First-principles data

Task: estimate the DFT (r2SCAN) result for trigonal ordered GaP₀.₅As₀.₅ in P3m1, No. 156 (+4.5% biaxial strain in the (0001) plane).
Answer: energy relative to the unstrained cell 45.41 meV/atom and mean in-plane stress, positive in tension 7.033 GPa

Task: estimate the PBE+D3(BJ) result for trigonal HfSSe in P3m1, No. 156 (-3% biaxial strain in the (0001) plane) (remark: without LO-TO splitting).
Answer: top optical phonon 324 cm-1

Q: What does DFT (PBEsol) give for monoclinic Au₇Zn in P2/m, No. 10 (-0.75% uniaxial strain along [010])?
A: The volume is 16.6 Å³/atom.

Task: estimate the SevenNet-0 (machine-learned potential) result for rutile CrO2 in P42/mnm (+0.5% uniaxial strain along [001]).
Answer: energy relative to the unstrained cell 0.145 meV/atom and uniaxial stress, positive in tension 0.907 GPa

Q: What does hybrid DFT (HSE06) give for trigonal Si₆C₅Ge in P31m, No. 157?
A: The theoretical band gap is 2.31 eV.

Task: estimate the DFT (PBE) result for monoclinic CdSnSi₂O₇ in C2, No. 5 (+0.75% biaxial strain in the (001) plane).
Answer: hole mass (harmonic mean over directions) 1.944 m_e, energy relative to the unstrained cell 0.743 meV/atom and mean in-plane stress, positive in tension 1.468 GPa

Q: What does SevenNet-l3i5+D3(BJ) (machine-learned potential) give for tetragonal Sr₂TiHfO₆ in I4/m, No. 87 (remark: without LO-TO splitting)?
A: The top optical phonon is 815 cm-1.

Task: estimate the r²SCAN+rVV10 result for ZrGeTe in P4/nmm (+1.2% uniaxial strain along [001]).
Answer: energy relative to the unstrained cell 0.450 meV/atom and uniaxial stress, positive in tension 0.486 GPa

Q: What does r²SCAN+rVV10 give for trigonal In₂AlAsSb₂ in P3m1, No. 156 (+1% biaxial strain in the (0001) plane)?
A: The energy relative to the unstrained cell is 2.023 meV/atom and the mean in-plane stress, positive in tension is 1.072 GPa.

Q: What does DFT (PBEsol) give for trigonal TiMoN₂ in P3̄m1, No. 164 (+1.5% biaxial strain in the (0001) plane, other dimensions held)?
A: The theoretical band gap is 0.00 eV.

Q: What does PET-OMAD-S (machine-learned potential) give for Ga5As2Sb3 in R3m (-1.5% uniaxial strain along [0001])?
A: The energy relative to the unstrained cell is 1.701 meV/atom and the uniaxial stress, positive in tension is -1.406 GPa.

Q: What does DFT (PBEsol) give for Ga4As3Bi in Pmm2 (remark: doubtful)?
A: The density of states within about 0.2 eV of the Fermi level is 0.021 states/eV per atom.